Calculated properties

When ATO-type GaPO4 with Ge and a proton is calculated with r²SCAN-D4, the binding energy of NH$_{3}$ is 123 kJ/mol, the binding energy of H$_{2}$O is 83.4 kJ/mol and the calculated density is 3.01 g/cm³.